* Hf2Zr3Se7Te3 (Cm), sheet, 1 layer: r2SCAN+D3(BJ) valence band maximum below the vacuum level 5.2 eV
* BaO, (10-10) film, about 8 Å thick: DFT-PBEsol valence band maximum below the vacuum level 2.8 eV
* Pb5Se3Te2 (Immm), (010) surface, 9.4 Å film: HISS+SOC valence band maximum below the vacuum level 4.8 eV
* c-boron monophosphide(110), 19.2 Å thick: DFT-PBEsol valence band maximum below the vacuum level 5.5 eV
* monoclinic CuIrS₂(100) (C2/m), 11.7 Å thick: BLYP valence band maximum below the vacuum level 3.6 eV
* rhombohedral In₅NP₄(112̄0) (R3m), 4.0 Å thick: DFT (LDA) valence band maximum below the vacuum level 5.6 eV
* tetragonal F₄Fr₅H(001) (I4/m), 12.3 Å thick: DFT-HSE06 valence band maximum below the vacuum level 3.8 eV
* tetragonal CdGeK₂Se₄(100) (I4̄), 7.5 Å thick: DFT-PBEsol valence band maximum below the vacuum level 5.3 eV
* Tl3AsSe3 (R3m), (11-20) surface, 4.9 Å film: DFT-r2SCAN valence band maximum below the vacuum level 4.6 eV
* monoclinic BeCd₂MgTe₄(010) (Cm), 4.4 Å thick: DFT-PBEsol valence band maximum below the vacuum level 5.6 eV
* rhombohedral KO3I (R3m), (11-20) surface, 12.3 Å film: HSE06@PBE valence band maximum below the vacuum level 6.8 eV
* ZnCN2 (R-3m), (11-20) surface, 9.7 Å film: HSEsol valence band maximum below the vacuum level 6.3 eV
* monoclinic vanadia (C2/m), two-dimensional crystal, N = 2 layers: HSE06+D3 valence band maximum below the vacuum level 9.9 eV
* orthorhombic As₂In₅PSb₂(100) (Imm2), 8.8 Å thick: HISS+SOC valence band maximum below the vacuum level 5.4 eV
* LiInI4O12 (P-1), sheet, 2 layers: rVV10 valence band maximum below the vacuum level 7.0 eV
* BaCaZnP2 (Cmc21), (100) surface, 4.2 Å film: HSE12s+SOC valence band maximum below the vacuum level 2.9 eV
* tetragonal InLaOSe₂(100) (P4/nmm), 6.1 Å thick: DFT (LDA) valence band maximum below the vacuum level 4.4 eV
* monoclinic Mo₃Re₂S₁₀ (Cm), two-dimensional crystal, number of layers: 1: r2SCAN+D3(BJ) valence band maximum below the vacuum level 4.6 eV
* CsInBr3 (R-3), (10-10) surface, 4.7 Å film: GAM valence band maximum below the vacuum level 5.2 eV
* CdPb₄Te₅, thin film exposing the (100) face, around 8 Å thick, {322} surface in the parent cubic setting: DFT-HSE06 valence band maximum below the vacuum level 4.8 eV
* Mo₂S₂SeTe, two-dimensional crystal: r2SCAN+SOC (remark: doubtful) valence band maximum below the vacuum level 5.2 eV
* monoclinic CdCu₂GeSTe₃(010) (Cm), 12.7 Å thick: DFT-HSE06 valence band maximum below the vacuum level 5.6 eV
* orthorhombic Cd₂MgTe₃(110) (Cmc2₁), 4.5 Å thick: DFT-r2SCAN valence band maximum below the vacuum level 6.0 eV
* tetragonal niobyl arsenate(100) (P4/n), 6.6 Å thick: MS0 valence band maximum below the vacuum level 8.3 eV